Calculated properties

* Nb4AlC3 MAX phase: DFT-r2SCAN middle principal plasma frequency normalised by the highest 1, integrated solar absorptance A_sol of an optically flat surface 45 %, daylight transmittance at a film thickness of 10 nm 15 %, plasmonic FOM (−Re ε/Im ε) at 633 nm 0.00, R at 633 nm 59 %, ΔR between polarizations at 633 nm 11 points
* zinc-blende CdTe (F-43m, no. 216), temperature: 300: Boltzmann equation in the hybrid HSE06 average lattice thermal conductivity at room temperature (HSE06) 6.8 W/mK, smallest principal value of the HSE06 BTE lattice thermal conductivity tensor at room temperature 6.81 W/mK, highest-to-lowest directional ratio of lattice thermal conductivity κl at room temperature obtained by solving the BTE with HSE06 1.00, phonon ⟨Γ/ω⟩ at room temperature (HSE06, BTE) 2.20 %, off-diagonal share of the lattice thermal conductivity at room temperature in an HSE06 BTE calculation 1.39 %; vs experimental value: thermal conductivity = 0.06 W/(cm K) (298 K, approximate value)
* K3Pt4Pb4 (I-43m, no. 217), (211) surface plane: DFT-r2SCAN surface energy σ 0.57 J m⁻²
* BaIn2Te4 (Cccm, no. 66): r2SCAN+rVV10 cell volume per atom 37.8 Å³/atom